{"formula": "m-hafnium(IV) oxide", "case": "P_O defect, O site with 4 Hf ligands, mean bond length 2.20 Å, net spin moment 1 μB when the charge is +4 and 0 μB when it is +3", "xc": "DD-r2SCAN", "remark": "it has rearranged away from the named sites; one charge is never the lowest (negative U); such values missed their lab check", "emission FWHM at 0 K for electron capture in charge state +4 [eV]": 0.50}